Computed values

TiNiSb in F-43m | PBE+D3 | energy of formation: -0.53 eV per atom